With DFT-r2SCAN, we obtain for cubic Ti<sub>2</sub>TcCo(331) (space group Fm-3m) a specific surface energy of 2.87 J/m².